DFT results

| Compound | Case | Theory | Remark | Energy above the wurtzite phase [meV per formula unit] |
|---|---|---|---|---|
| cubic rocksalt (B1) Ga$_{0.75}$Sc$_{0.25}$N with 12.5% yttrium substitution on the cation sublattice | stress-free, one quasi-random Ga30Sc12Y6N48 cell | r2SCAN+rVV10 | this method missed its lab check | 349.0 |
| zinc blende Al0.67Sc0.33N with In on 2.08% of the cation sites | stress-free, one quasi-random Al31Sc16InN48 cell | LDA | not checked against measurements | 99.2 |
| zinc blende GaN co-doped with 25% Zn and 25% Ti on the cation sites | stress-free, one quasi-random Ga24Zn12Ti12N48 cell | GGA-PBEsol | not checked against measurements | 18.8 |
| GaN in the flat-layer P6_3/mmc-type hexagonal structure (planarity imposed), 8.33% of cation sites occupied by B | stress-free, one quasi-random Ga44B4N48 cell | r²SCAN | not checked against measurements | 432.8 |
| zinc blende ZnO doped with 16.7% Mg on the cation sites | stress-free, one quasi-random Zn40Mg8O48 cell | r²SCAN | not checked against measurements | 22.9 |
| layered hexagonal (held flat) AlN with In on 8.33% of the cation sites, with the dopants confined to every second basal plane | stress-free, Al44In4N48 cell | LDA | not checked against measurements | 248.0 |
| layered hexagonal (held flat) AlN with Ca on 12.5% of the cation sites and Zr on 12.5% of the cation sites | stress-free, one quasi-random Al36Ca6Zr6N48 cell | HSE06 on r2SCAN+rVV10 geometries | not checked against measurements | 165.7 |
| rock salt AlN with Zn on 25% of the cation sites and Ta on 12.5% of the cation sites | stress-free, one quasi-random Al30Zn12Ta6N48 cell | r²SCAN | the same calculation in r2SCAN+rVV10 missed its lab check | 352.3 |
| layered h-AlN (constrained flat) doped with 4.17 cat.% Be and with O on 4.17% of the anion sites | stress-free, one quasi-random Al46Be2N46O2 cell | r²SCAN | not checked against measurements | 232.8 |
| zinc blende AlN doped with 8.33% La on the cation sites | stress-free, one quasi-random Al44La4N48 cell | HSE06 on r2SCAN+rVV10 geometries | not checked against measurements | 16.0 |
| zinc blende Al0.67Sc0.33N with Be on 12.5% of the cation sites and compensating vacancies on 4.17% of the N sites | stress-free, one quasi-random Al26Sc16Be6N46 cell | HSE06 on r2SCAN+rVV10 geometries | not checked against measurements | 101.8 |
| layered hexagonal Al$_{0.67}$Sc$_{0.33}$N co-doped with 8.33 cat% Mg and 8.33 cat% Hf, held flat | stress-free, one quasi-random Al24Sc16Hf4Mg4N48 cell | r2SCAN+rVV10 | not checked against measurements | 21.5 |